N12 gives the (001) surface of Pd4Ag (#71) (slab thickness = 20.8 Å) an electronic DOS in a window of about ±0.2 eV centered on the Fermi energy of 1.763 states/eV per atom. rVV10 gives neutral C in an interstitial position (C_{i}) in MnTe2 (#63) (24-atom supercell) a maximum host-atom displacement Δr_max of 0.397 angstrom. GGA-PBEsol predicts that Fe4IrCoSi2 (#115) has an electronic DOS in a window of about ±0.4 eV centered on the Fermi energy of 0.605 states/eV per atom, a spin polarization near the Fermi level of -14.72 % and a largest local magnetic moment (spin contribution) of 2.693 Bohr magnetons. GGA-PBEsol predicts that a neutral Li-site vacancy (VLi) in Li4Ca3Si2N6 (#12) (30-atom supercell, elemental reference states) has a formation enthalpy of 2.42 eV. GGA-PBEsol gives neutral C in an interstitial position (C_{i}) in Ba5InAl5 (#187) (33-atom supercell) an electronic DOS in a window of about ±0.4 eV centered on the Fermi energy of 0.668 states/eV per atom. r²SCAN gives Pt replacing Pd (PtPd) (site 1 of 5) in Pd14ZnAl (#123) (sublattice concentration 1/28) a substitutional energy of 0.00 eV. GGA-PBEsol gives the (010) surface of AuZn5 (#11) (slab thickness = 8.0 Å) an electronic DOS in a window of about ±0.2 eV centered on the Fermi energy of 0.300 states/eV per atom. optPBE-vdW gives the (110) surface of MgHf4Zn5 (#123) (slab thickness = 9.1 Å) a calculated bandgap of 0.00 eV. r²SCAN gives the (001) surface of CoPt5Ni6 (#71) (slab thickness = 11.2 Å) an electronic DOS in a window of about ±0.2 eV centered on the Fermi energy of 1.136 states/eV per atom, a spin polarization near the Fermi level of -62.03 % and a largest local magnetic moment (spin contribution) of 2.186 Bohr magnetons. HSE06 gives a neutral P vacancy in SrCoZnP (P4/nmm) (32-atom cell, from the pure elements) (remark: doubtful: it includes the strain energy of another functional's geometry) a formation enthalpy of 3.15 eV. r²SCAN predicts that a neutral Ca-site vacancy (VCa) in CaPtPdGa2 (#119) (25-atom supercell, elemental reference states) has a formation enthalpy of 3.09 eV. r²SCAN predicts that the (100) surface of W2CoPt (#139) (slab thickness = 3.8 Å) has a ⟨dNN⟩ of 2.500 angstrom, a separation of the film's two opposite outermost atomic planes of 2.222 angstrom and a minimum interatomic distance of 2.493 angstrom. HSE06 gives the (110) surface of Y8C4Bi (#12) (slab thickness = 3.5 Å) a calculated bandgap of 0.00 eV. PBEsol+DMFT predicts that Cd replacing Co (CdCo) in Y2CoNiB2N2 (#115) (sublattice concentration 1/4) has a maximum long-time d-shell magnetic moment in the paramagnetic phase of 0.190 Bohr magnetons and a maximum instantaneous local moment of a d shell of 1.451 Bohr magnetons. HISS predicts that Zr4IrGa (#124) has an electronic DOS in a window of about ±0.4 eV centered on the Fermi energy of 0.929 states/eV per atom. rSCAN predicts that ZnAl2SiAs4 (#121) (remark: doubtful) has a conduction-band effective mass of 0.35 m0. r²SCAN gives the (111) surface of Hf3Si (#221) (slab thickness = 12.2 Å) a vacuum work function of 4.07 eV. HSE06 predicts that neutral F in an interstitial position (F_{i}) in In2AlN2As (#44) (30-atom supercell) has an electronic DOS in a window of about ±0.4 eV centered on the Fermi energy of 0.078 states/eV per atom. MACE-MPA-0 (machine-learned potential) predicts that Sc2CuGe2 (#12) has a volume of 17.8 Å³ per atom. LAK gives HfNb2Mo3N6 (#149) an electronic DOS in a window of about ±0.4 eV centered on the Fermi energy of 0.366 states/eV per atom. GGA-PBEsol gives the (110) surface of HfTi4N5 (#139) (slab thickness = 4.3 Å) (remark: doubtful) an electronic DOS in a window of about ±0.2 eV centered on the Fermi energy of 0.523 states/eV per atom. HSE06 predicts that Cd5Se2Te3 (Cm) has a calculated maximum gap around the Fermi energy of 1.316 eV and a calculated energy gap between occupied and unoccupied states of 1.316 eV. As measured, CdSe0.4Te0.6 (alloy) has a band gap of 1.32 eV (minimum of gap versus composition). r²SCAN predicts that SnGe5Se12 (#5) (remark: doubtful: it includes the strain energy of another functional's geometry) has an enthalpy of mixing ΔH_mix from the Fdd2 end members GeSe2 and SnSe2 of -1.839 meV atom⁻¹. r²SCAN predicts that the (110) surface of Mg3Sc4Hf (#123) (slab thickness = 4.5 Å) has a surface energy per unit area of 1.15 J/m².